Calculated properties

* CaSc2Te4 in I422: MS-B86bl harmonic average of the effective mass of holes over crystal directions 0.687 m_0
* O3Pb2Zn in P-3m1, No. 164: DFT (r2SCAN) (remark: doubtful: the gap is so narrow that the bands may be inverted) harmonic average of the effective mass of holes over crystal directions 0.242 m_0
* Ba3C3N3Rh in P6_3/m, No. 176: DFT (PBEsol) harmonic average of the effective mass of holes over crystal directions 1.286 m_0
* BiFS in P3m1, No. 156: TASK harmonic average of the effective mass of holes over crystal directions 1.136 m_0, median optical transition energy 5.818 eV
* Ag3Ga2LaO6 in C2/m, No. 12, +1% axial strain in the [100] direction: DFT (r2SCAN) (remark: doubtful) harmonic average of the effective mass of holes over crystal directions 1.417 m_0
* C17H22B10 in P-1: DFT (LDA) (remark: doubtful) harmonic average of the effective mass of holes over crystal directions 5.677 m_0
* BaNiO2 in Cmcm, No. 63, (100)-plane biaxial strain: +2.4%: DFT (PBEsol) (remark: doubtful) harmonic average of the effective mass of holes over crystal directions 1.344 m_0
* FPoRb3 in Pm-3m, No. 221: mBJ+SOC harmonic average of the effective mass of holes over crystal directions 0.706 m_0
* H12N3OPSi6 in R3m, No. 160: r2SCAN+rVV10 (remark: doubtful) harmonic average of the effective mass of holes over crystal directions 7.398 m_0
* AlGa3O6 in R3, +3% biaxial strain in the (0001) plane, other dimensions held: DFT (r2SCAN) harmonic average of the effective mass of holes over crystal directions 1.650 m_0, E(ε) − E(0) 29.65 meV atom⁻¹, average in-plane stress (σ_xx + σ_yy)/2 (tensile > 0) 16.07 GPa
* InLaNa2Se4 in P2/m, No. 10: WC harmonic average of the effective mass of holes over crystal directions 0.299 m_0
* GeTe2 in P4_12_12, No. 92: mBJ harmonic average of the effective mass of holes over crystal directions 0.620 m_0
* BrCa2CrO3 in P4/nmm, No. 129: DFT (r2SCAN) (remark: not the ground state) harmonic average of the effective mass of holes over crystal directions 2.972 m_0, largest atomic spin magnetic moment 2.414 μB
* C5RuSe5 in C2/c, No. 15, at 4 GPa: DFT (LDA) harmonic average of the effective mass of holes over crystal directions 1.009 m_0
* Cs3AuGe4 in Pmmn, -0.5% uniaxial strain along [010]: DFT (PBEsol) (remark: doubtful) harmonic average of the effective mass of holes over crystal directions 0.405 m_0
* Al3As4Ga3P2 in P3m1, No. 156: DFT (r2SCAN) harmonic average of the effective mass of holes over crystal directions 0.247 m_0